Calculated properties

Calculations on FE PbTiO3 (tetragonal, P4mm, (001) orientation) between the O-terminated (110) faces of two IrO2 electrodes shorted together (11 cation planes thick, ending in TiO2, rutile IrO2 strained to fit the film, abrupt single-domain model, at the interface that the polarization points toward) with r²SCAN+rVV10 (remark: not checked against measurements; an electrode reconstructed; the film reconstructed here) yield a number of contacts from film Ti to electrode Ir, normalized by interface area of 10.6 per nm², a smallest interatomic separation between film-side Ti and electrode-side Ir of 2.84 Å and a mean separation of film Ti and electrode Ir atoms in contact across the interface of 3.18 Å.